DFT results

ordered Mg<sub>0.125</sub>Zn<sub>0.875</sub>Se (space group F-43m), Li substitutional on Mg, chemically ordered alloy, growth conditions giving the lowest formation energy, Δμ(Li) = -2.13 eV, Δμ(Mg) = -2.91 eV with respect to elemental Li and Mg | r²SCAN with HSE06 band edges (remark: not checked against measurements) | formation energy E<sub>f</sub> of the defect with charge +1 for a Fermi level at the top of the valence band 1.13 eV | formation energy E<sub>f</sub> of the defect with charge -1 for a Fermi level at the top of the valence band 1.24 eV | defect formation energy at mid-gap -0.01 eV